Compound, System, Functional, Remark, log10 of the forward rate constant in s⁻¹ at 200 °C, log10 of the forward rate constant in s⁻¹ at 300 °C, log10 of the forward rate constant in s⁻¹ at 400 °C
cleavage of CH₃CH(CH₃)OH* into CH₃CH(CH₃)O* and H* on the (111) face of iridium predosed with 2.5 Me-amd per square nanometre, "1.61 nm² cell, Me-amd: N,N'-dimethylacetamidinate", harmonic transition-state theory on RPBE//rev-vdW-DF2, "may be too fast, as any rise to the separated fragments isn't counted; the reactant is unbound in this method, so this means little", 1.9, 3.6, 4.8